First-principles data

| compound | symmetry | case | method | remark | result | lab value |
|---|---|---|---|---|---|---|
| NaSrP | P4/nmm | - | r2SCAN | - | optical dielectric constant 6.75; frequency of the softest optical mode at the Brillouin-zone center 94 cm^-1; top of the phonon spectrum at Γ with the LO–TO correction applied 282 cm^-1; average frequency of the IR-active modes 155 cm^-1 | - |
| Li<sub>6</sub>BeO<sub>4</sub> | P-43m | - | r2SCAN | - | E<sub>f</sub> -2.13 eV per atom | - |
| Nb<sub>3</sub>AsTe<sub>3</sub> | P6<sub>3</sub>/m | - | r2SCAN+rVV10 | - | ω<sub>p</sub> (maximum over directions) 2.22 eV; anisotropy ratio of the plasma frequency (max/min) 1.69 | - |
| Pd<sub>3</sub>Hg<sub>2</sub>S<sub>2</sub> | R-3m | - | r2SCAN | - | E<sub>f</sub> -0.34 eV per atom | - |
| ThPt3B | P4mm | - | linear response in PBEsol | - | electron-phonon coupling constant 0.44 | - |
| CaNiGaGe | Cmcm | - | r2SCAN | - | V/N 18.4 Å^3/atom | - |
| Ba<sub>2</sub>CaLaSb<sub>3</sub> | P3c1 | temperature: 600 | Boltzmann equation in r2SCAN+rVV10 | - | directionally averaged lattice thermal conductivity κ<sub>L</sub> at 600 K from the r2SCAN phonon BTE 0.46 W/(m·K); lattice thermal conductivity along the least conductive direction at 600 K (BTE, r2SCAN) 0.39 W/(m·K); ratio of maximum to minimum directional lattice thermal conductivity at 600 K from the Boltzmann transport equation with the r2SCAN functional 1.48; average frequency-normalised phonon linewidth at 600 K (Boltzmann transport, r2SCAN) 4.7 %; off-diagonal fraction κ<sub>OD</sub>/κ<sub>L</sub> at 600 K (BTE, r2SCAN) 53 % | - |
| Cu2ZnSiTe4 | I-4 | temperature: 600 | a constant relaxation time in r2SCAN with spin-orbit coupling | - | S (undoped, T = 600 K) -88 uV/K | - |
| K<sub>2</sub>BeSnSb<sub>2</sub> | Pm | - | r2SCAN | - | magnetic moment 0.00 μ_B/atom | - |
| Ge<sub>2</sub>ON<sub>2</sub> | Cmc2<sub>1</sub> | gap: HSE06, wavelength: 589, thickness: 500 | r2SCAN+rVV10 with independent particles and HSE06's gap, where absorption reaches 1 per μm | by direct transitions alone, 0.27 eV above the indirect gap | photon energy at which the absorption coefficient reaches 1 μm⁻¹ 4.75 eV | - |
| NaGa<sub>2</sub> | P6/mmm | - | PBE | - | E<sub>f</sub> -0.12 eV per atom | - |
| Rb<sub>2</sub>PbSnBr<sub>6</sub> | Fm-3m | - | an optimally tuned hybrid (PBE-based) | - | tuned short-range Fock exchange fraction α 48.4 %; Wannier spread Ω of the orbital used for tuning 1.81 Å² | - |
| Ba<sub>3</sub>Ga<sub>2</sub>N<sub>4</sub> | Pnna | - | r2SCAN | - | crystal density 6.15 g/cm³; energy above the convex hull of competing phases -21 meV atom⁻¹; atomization energy per atom 4.16 eV per atom | density = 6.148 g/cm³ (orthorhombic, calculated from X-ray cell) |
| Sm<sub>3</sub>BiO<sub>7</sub> | Amm2 | - | HSE06 | 4f levels left out | theoretical band-gap energy 2.92 eV | - |
| CuAlSi<sub>2</sub>As<sub>4</sub> | I-4 | - | r2SCAN | - | electron effective mass 0.37 m₀ | - |
| Cs<sub>2</sub>AuScI<sub>6</sub> | P4/mmm | - | r2SCAN+rVV10, averaged at 300 K | - | avg. m<sub>h</sub>* 0.70 m₀ | - |
| LuAg<sub>4</sub>Zn<sub>2</sub> | I4/mmm | - | r2SCAN | - | lowest optic-mode frequency ω<sub>opt</sub>,min 60 cm^-1; ω<sub>max</sub>(Γ) without LO-TO splitting 207 cm^-1; vibrational frequency of Lu with all other atoms fixed 79 cm^-1 | - |
| AuIn | P6<sub>3</sub>/mmc | - | PBEsol | - | ρ(300 K) 10.7 μΩ cm | - |
| TiP<sub>2</sub>Se<sub>2</sub>S<sub>4</sub> | Fdd2 | gap: HSE06, wavelength: 589, thickness: 500 | r2SCAN+rVV10 with independent particles and HSE06's gap, at 589 nm | - | refractive index at 589 nm (for photon energies below the direct gap) 3.23; optical birefringence at λ = 589 nm (provided ħω is below the direct bandgap) 0.766 | - |
| TiSBr | Pmmn | - | r2SCAN | - | minimum ħω_p over polarizations 0.31 eV; flat-surface solar absorptance 63 %; Q<sub>LSP</sub> (−ε′/ε″) at 633 nm 0.00; reflectance (633 nm) 25 %; visible light transmittance of a film 10 nm thick 51 %; reflectivity difference ΔR between polarisations at λ = 633 nm 13 points | - |
| Ba2CaBr6 | P-62m | - | r2SCAN+rVV10 | - | crystal density 4.77 g/cm³; energy above the convex hull of competing phases 17 meV atom⁻¹; atomization energy per atom 4.18 eV per atom | - |
| NaTa(BO<sub>3</sub>)<sub>2</sub> | P-3 | - | HSE06 | without LO-TO splitting | highest-frequency Γ mode without LO–TO splitting 1249 cm^-1 | - |
| TlPbF3 | R3c | - | HSE06 | without LO-TO splitting | highest-frequency Γ mode without LO–TO splitting 377 cm^-1 | - |
| double perovskite Ca<sub>2</sub>ScNbO<sub>6</sub> | - | - | r2SCAN | - | V/N 12.2 Å^3/atom | - |
| RhOF | F-43m | temperature: 300 | Boltzmann equation in PET-MAD, on a structure that the potential relaxed and DFT didn't | - | average phonon thermal conductivity at room temperature from Boltzmann transport with an ML potential 27.25 W/(m·K); largest eigenvalue of the κ<sub>l</sub> tensor at room temperature (MLIP + BTE) 27.25 W/(m·K); lowest principal lattice thermal conductivity (LTC) at room temperature from a phonon BTE calculation with a machine learning potential (MLP) 27.25 W/(m·K); MLIP-based Boltzmann-transport lattice thermal conductivity anisotropy (highest/lowest direction) at room temperature 1.00; average lattice thermal conductivity without isotope scattering at room temperature from the Boltzmann transport equation with a machine-learned interatomic potential 27.26 W/(m·K); MLIP-predicted mean relative line width of the phonon modes at room temperature from the Peierls-Boltzmann equation 0.6 % | - |
| MoAsTe | P63/mmc | - | r2SCAN with spin-orbit coupling | - | valence-band-edge spin splitting calculated with r²SCAN 0.000 meV; Rashba parameter at the VBM (r2SCAN) 0.00 eV Å; CBM spin splitting (r2SCAN) 0.000 meV; r2SCAN Rashba coefficient α<sub>R</sub> at the CBM 0.00 eV Å; ΔE<sub>valley</sub> (VBM, r2SCAN) 0.000 meV | - |
| Rb2AgVSe4 | Fddd | - | r2SCAN | - | optical dielectric constant 4.99 | - |
| TcRh<sub>3</sub> | P6<sub>3</sub>/mmc | - | PBEsol | - | magnetic moment 0.00 μ_B/atom | - |
| Li<sub>2</sub>ThP<sub>2</sub> | P-3m1 | temperature: 600, doping: 21 | a constant relaxation time in r2SCAN with spin-orbit coupling | - | thermopower at 600 K for electron doping of 10²¹ cm⁻³ within the constant scattering time approximation -126 uV/K; p-type Seebeck coefficient S (CRTA, p = 10²¹ cm⁻³, T = 600 K) 200 uV/K | - |
| CaZnTi<sub>2</sub>O<sub>6</sub> | P4<sub>2</sub>/nmc | - | HSE06 | - | theoretical minimum direct band gap 3.46 eV | - |
| SrBiO<sub>2</sub>Cl | Cmcm | - | r2SCAN+D3 | - | E<sub>f</sub> -2.29 eV per atom | - |
| Sb<sub>2</sub>TeSe<sub>2</sub> | P-3m1 | - | r2SCAN+rVV10 | - | E<sub>f</sub> -0.19 eV per atom | - |